First-principles data

orthorhombic Ba1 Mg1 N1 Sr1 Zn1 in Pmmm, (1,1) superlattice; r2SCAN; mean distance from Sr to its 2 nearest neighbours 2.704 Å